When BaRu2SiP [#107] is calculated with OFR2, the theoretical electronic band gap is 0.00 eV.
We ran HSE06 on MgBe2Zn2S5 [#160] (biaxial ε∥ = -3%, (10-10) plane) and found that its theoretical electronic band gap is 3.68 eV.
When neptunium triiodide [#176] is calculated with HISS, the theoretical electronic band gap is 3.30 eV.
When KPbTa2O6 [#225] (+1% axial strain in the [110] direction) is calculated with r²SCAN, the theoretical electronic band gap is 0.00 eV.
We ran HSE06 on Ta3WSe6 [#146] and found that its theoretical electronic band gap is 0.00 eV.
We ran r2SCAN+D4 on ordered Sb2Se0.25S1.25Te1.5 [#6] and found that its theoretical electronic band gap is 0.25 eV.
We ran evGW0@PBEsol on ordered Mg0.4Zn0.6Se0.6Te0.4 [#160] (1 GPa) and found that its theoretical electronic band gap is 1.69 eV.
We ran TM on CaGa2AsPO7 [#146] and found that its theoretical electronic band gap is 3.66 eV.